{"compound": "monoclinic hafnium dioxide", "system": "Zr–S complex (Zr_Hf–S_O), charge +1, spin 1/2, on the O site with 3 Hf at a mean 2.08 Å, about C1 symmetry, nucleus: Hf with 6 O at 2.06 to 2.18 Å and 1 S at 2.44 Å, 2.44 Å from the atom with the most spin", "method": "HSE06 hybrid DFT", "remark": "this charge is never the stable one; the isotropic part lacks core polarization", "isotropic component of the ¹⁷⁷Hf hyperfine tensor [MHz]": -13.8, "¹⁷⁷Hf dipolar HFC A_dip (A∥ = A_iso + 2A_dip) [MHz]": -0.72}